Simulation summary

1. tetragonal ZnGeAs2 (space group P-4m2, #115): r2SCAN (remark: may be too low, without LO-TO splitting) upper limit of the phonon spectrum 296 cm-1